DFT results

formula, case, method, remark, result
Si substituting for Ga at the 180° domain wall on (21-30) in wurtzite GaN, "IDB* inversion domain boundary, kinks every 2½ unit cells, wall step by motion of these kinks, defect charge +1, 1 defect per 87 Å² of wall", LDA on r²SCAN+rVV10 geometries, "not checked against measurements; uncorrected for its images' field, which can attract the wall", "energy barrier for the DW to step through the point defect, easy direction of motion 1.567 eV; activation energy of the single wall step that crosses the defect, taken in the harder direction 1.569 eV; overall energy barrier for the domain wall to pass the defect, easier direction 1.567 eV; overall energy barrier for the domain wall to pass the defect, harder direction 1.629 eV"
ZrCl4 on the (0001) face of low-quartz SiO2 bearing 9.7 geminal silanol groups per nm², "adsorbed as the whole molecule, 0.70 per square nanometre", HSE06-D3//r²SCAN+rVV10, the same calculation in r2SCAN+rVV10 missed its lab check, "adsorption energy, defined as E(adsorbate/surface) − E(surface) − E(free adsorbate) -1.14 eV"
CH2C* dissociation to CHC* + H* at the (111) surface of nickel, -, optB88-vdW//rev-vdW-DF2, the same calculation in rev-vdW-DF2 missed its lab check, forward activation barrier from the adsorbed reactant 0.96 eV
amorphous In-Ga-Zn oxide (In:Ga:Zn = 2:1:1), "Zn atom (bonded to 4 O; 3.92 Å from the defect) at interstitial H (charge -1; as a hydroxyl; nearest metals Ga at 2.3 Å, Zn at 2.5 Å, In at 2.7 Å, In at 2.8 Å and Zn at 2.8 Å)", HSE06 on r²SCAN geometries, "such values missed their lab check; a learned potential made the glass; it may ionize in a larger cell; metals trap two of the electrons, and in HSE06 such forms are almost never as stable as charge +1; includes a lasting rearrangement of the glass", zinc-67 quadrupolar coupling C_Q -12.8 MHz
hydroxylated wurtzite ZnO(0001) (5.6 bridging OH/nm²), "O atom (in C2H5O3Zn; bonded to 2 O) of the adsorbed product of the step O-ZnEt* + O3 → O-Zn(CH2CH2-OOOH)* (earlier: ZnEt2 binds at O-H and loses Et as C2H6), coverage 0.92 × 10¹⁴ cm⁻²", PBEsol ΔSCF on r²SCAN+rVV10 geometries, "not checked against measurements; the slab has an unscreened polarization field; the product may have lower forms; less sure, as electrons probably drifted into a level that the hole pulls down", core-level O 1s binding-energy shift (relative to O bonded to 2 O in gaseous O3) -9.09 eV
bare monoclinic ZrO2(-111) substrate, "ordered monolayer of the amine C8H19N (R-NH2 → RNH2*, R = octyl)", optB88-vdW on rev-vdW-DF2 geometries, this kind of calculation missed its lab check, coverage Γ with the lowest energy per adsorbed molecule (2.25 or 4.51) 2.25 molecules/nm²
amorphous Ta2O5 with 4.7 OH/nm², "reaction O-[C3H9Si]* + Hf(NMe2)4 → O-Hf(NMe2)3* + [C3H9Si]NMe2 (Hf(NMe2)4 = tetrakis(dimethylamido)hafnium) at a full inhibitor layer of (dimethylamino)trimethylsilane (bound by SiMe3(NMe2) + H* → SiC3H9* + C2H7N; 3.9 per nm²), less one molecule per cell,, simulation cell cross-section 1.27 nm²", r²SCAN+rVV10, not checked against measurements; one patch of a glass that a learned potential made; the slab has a lower form, "energy change of reaction from isolated reactants to adsorbed products -0.07 eV; overall reaction energy, separated reactants to separated products -0.46 eV"
gas-phase dissociative electron attachment e⁻ + YH(OEt)2 → YH(OEt) + OEt⁻, -, ωB97M-V//ωB97X-D3(BJ), not checked against measurements, minimum energy thermochemically required for the reaction at 0 K 3.37 eV
InGaZnO4 in the amorphous phase, "Zn atom (bonded to 4 O; 3.22 Å from the defect) at interstitial H (charge -1; as a hydroxyl; nearest metals Ga at 2.5 Å, Ga at 2.7 Å, In at 2.8 Å, Ga at 3.2 Å and Zn at 3.2 Å)", LAK on r²SCAN geometries, "such values missed their lab check; a learned potential made the glass; it may ionize in a larger cell; metals trap two of the electrons, and in HSE06 such forms are almost never as stable as charge +1; includes a lasting rearrangement of the glass", zinc-67 quadrupolar coupling C_Q 35.5 MHz
β-trisilicon tetranitride, "V_N–V_Si center, N site with Si coordination number 3 and average bond distance 1.73 Å, supercell moment 0 μB for charge -1, 1 μB for charge -2, metastable atomic arrangement for charge -1", HSE06, a lower electronic state was found; one charge is never the lowest (negative U); such energies were too low in their lab check, "vertical luminescence energy for conduction-band electron capture, initial defect charge -1 4.60 eV; Franck-Condon photoionization energy for electron release from charge -2 5.46 eV; vertical emission energy for radiative hole capture at charge state -2 0.31 eV; E_abs for hole photoemission to the valence band from q = -1 (vertical) 1.17 eV"
antipolar o-phase of HfO2 with space group P 2_1/b 2_1/c 2_1/a (Pbca), "epitaxially strained to the (001) plane of the polar phase at +3% biaxial strain, in its own lowest-energy orientation", r²SCAN+rVV10, -, effective CN of Hf 6.8; average length of bonds to Hf 2.156 Å; effective CN of O 3.4; average length of bonds to O 2.153 Å
wurtzite GaN with Zn on 33.3% of the cation sites and Nb on 16.7% of the cation sites, "stress-free, one quasi-random Ga24Zn16Nb8N48 cell", r2SCAN, the same calculation in r2SCAN+rVV10 missed its lab check, high-frequency dielectric constant perpendicular to the c axis 6.58; high-frequency relative permittivity ε∞ along c 6.95